crystal & space group & system & method & remark & result \\
\hline
F substitutional at the S site of freestanding single-layer 2H-MoS$_{2}$ & - & - & r2SCAN+rVV10 with spin–orbit coupling & such values missed their lab check & transition level above valence band (+1/0) 0.89 eV; transition level below conduction band (+1/0) 0.83 eV; transition level relative to the vacuum level (+1/0) -5.23 eV; transition level above valence band (0/-1) 1.99 eV; transition level below conduction band (0/-1) -0.26 eV; transition level relative to the vacuum level (0/-1) -4.14 eV \\
2H-WSe2 & P63/mmc & Co on W's site & DD-RSH-CAM & less sure for a partly filled d or f shell; this method missed its lab check & transition level above valence band (0/-1) 0.54 eV; transition level below conduction band (0/-1) 0.97 eV; transition level above valence band (-1/-2) 0.99 eV; transition level below conduction band (-1/-2) 0.52 eV \\
In_Sn point defect in suspended monolayer 1T-SnSe$_{2}$ & - & - & dielectric-dependent range-separated hybrid r2SCAN & one charge is never the lowest in HSE06 (negative U); such values missed their lab check & transition level above valence band (+1/0) 1.06 eV; transition level below conduction band (+1/0) 1.30 eV; transition level relative to the vacuum level (+1/0) -5.98 eV; transition level above valence band (0/-1) 0.87 eV; transition level below conduction band (0/-1) 1.49 eV; transition level relative to the vacuum level (0/-1) -6.18 eV \\
Co adatom on free-standing monolayer 2H-MoSe$_{2}$ & - & - & r2SCAN+rVV10 & such values missed their lab check & transition level above valence band (+1/0) 0.78 eV; transition level below conduction band (+1/0) 0.79 eV; transition level relative to the vacuum level (+1/0) -4.80 eV; transition level above valence band (0/-1) 1.59 eV; transition level below conduction band (0/-1) -0.02 eV; transition level relative to the vacuum level (0/-1) -3.99 eV \\
ZrO2 & P42/nmc & interstitial Mn & DD-RSH-CAM & a lower state may be missing; less sure for a partly filled d or f shell; this method missed its lab check & transition level above valence band (+3/+2) 3.23 eV; transition level below conduction band (+3/+2) 3.44 eV; transition level above valence band (+2/+1) 5.28 eV; transition level below conduction band (+2/+1) 1.39 eV; transition level above valence band (+1/0) 5.72 eV; transition level below conduction band (+1/0) 0.95 eV \\
4H-carborundum & - & H at an interstitial site & DD-RSH-CAM & a lower state may be missing; this method missed its lab check & transition level above valence band (+1/-1) 1.89 eV; transition level below conduction band (+1/-1) 1.45 eV \\
ScAl7N8 & Cm & interstitial Mo, an ordered alloy & DD-RSH-CAM & a lower state may be missing; less sure for a partly filled d or f shell; an unsure finite-size correction; this method missed its lab check & transition level above valence band (+5/+3) 1.35 eV; transition level below conduction band (+5/+3) 4.66 eV \\
Cu substitutional at the W site of freestanding single-layer 2H-WS$_{2}$ & - & - & r2SCAN+rVV10 with spin–orbit coupling & such values missed their lab check & transition level above valence band (-1/-2) 2.08 eV; transition level below conduction band (-1/-2) -0.37 eV; transition level relative to the vacuum level (-1/-2) -3.65 eV \\
zircon-type hafnium(IV) silicate & - & P replacing Si, total magnetic moment 1 μB for q = 0 and 0 μB for q = -1 & r2SCAN & one charge is never the lowest (negative U); it has rearranged away from the named sites; this method missed its lab check & transition level above valence band (0/-1) 4.03 eV; transition level below conduction band (0/-1) 1.97 eV \\
an extra Ru atom in hydrogenated amorphous silicon carbide (SiC:H) with 42% H & - & mean over cells' lowest sites & DD-PBE0 on r2SCAN geometries & not checked against measurements; the glass is a bond-switching model & transition level above valence band (+2/+1) 0.66 eV; transition level above valence band (+1/0) 0.74 eV; transition level above valence band (0/-1) 2.96 eV \\
Ti substitutional at the Mo site of freestanding single-layer 2H-MoTe$_{2}$ & - & - & HSE06 & such values missed their lab check & transition level above valence band (0/-1) 0.66 eV; transition level below conduction band (0/-1) 0.91 eV; transition level relative to the vacuum level (0/-1) -4.56 eV; transition level above valence band (-1/-2) 1.33 eV; transition level below conduction band (-1/-2) 0.24 eV; transition level relative to the vacuum level (-1/-2) -3.89 eV \\
baddeleyite-type hafnium(IV) oxide & - & Sn–vacancy complex ($\mathrm{Sn_{Hf}}$–$\mathrm{V_{O}}$), at the O site with 3 Hf neighbors (average distance 2.08 Å), spin moment 0 μB in the +2 charge state and 1 μB in the +1 charge state, with the +2 charge state in a metastable structure & DD-r2SCAN & one charge is never the lowest (negative U) & transition level above valence band (+2/+1) 3.61 eV; transition level below conduction band (+2/+1) 2.97 eV \\
zinc-blende AlP & F-43m & Zr on Al's site & DD-RSH-CAM & less sure for a partly filled d or f shell; this method missed its lab check & transition level above valence band (+1/0) 1.95 eV; transition level below conduction band (+1/0) 0.54 eV \\
wurtzite BeO & P63mc & Si on Be's site & HSE06 & the host's gap may be too narrow & transition level above valence band (+2/0) 6.36 eV; transition level below conduction band (+2/0) 3.21 eV; transition level above valence band (0/-2) 7.75 eV; transition level below conduction band (0/-2) 1.81 eV \\
sinoite (disilicon dinitride oxide) & - & Si vacancy, μ$_{tot}$(q = -2) = 0 μB, μ$_{tot}$(q = -3) = 1 μB, q = -3 in a metastable atomic configuration & DD-r2SCAN & - & transition level above valence band (-2/-3) 4.60 eV; transition level below conduction band (-2/-3) 3.45 eV \\
greenockite (cadmium monosulfide) & - & C at an interstitial site & HSE06 & a lower state may be missing; a charge may not be stable; this method missed its lab check & transition level above valence band (+4/+3) 0.16 eV; transition level below conduction band (+4/+3) 2.06 eV \\